Simulation summary

According to r²SCAN+U, tetragonal magnesium manganese vanadium oxide (Mg4Mn5V6O24) (I-4) has a magnetic moment of 0.13 μB per atom.
According to DFT (r2SCAN), tetragonal copper rhenium oxide (CuReO4) (I-4) has a magnetic moment of 0.00 μB per atom.